| Formula | Symmetry | Method | Shortest distance from Nb to another atom [Å] |
|---|---|---|---|
| fergusonite NbYO4 | C2/c, monoclinic | DFT-r2SCAN | 1.855 |